Simulation summary

Formula  System  Functional  Remark  Energy of reaction of the pristine film with H2O, per charge pair formed on its faces (negative if exothermic) [eV]
a free-standing (011) film of 8 cation layers cut from polar orthorhombic (Pca21) Hf0.5Zr0.5O2  polar axis c, Hf and Zr in alternate planes, at -1.5% biaxial strain, with 1 × (OH⁻ added on the positive face and H⁺ added on the negative face) per 36 Å² cell  r2SCAN+rVV10  not checked against measurements; the bare film is only metastable  -3.267